Calculated properties

## BaTe3S6 [Cmc21]
r2SCAN+rVV10 results
field gradient Vzz (Ba): 5.49 ×10²¹ V/m²
field gradient's asymmetry (Ba): 0.22
quadrupole coupling size (Ba): 31.3 MHz
highest NQR line (Ba): 15.8 MHz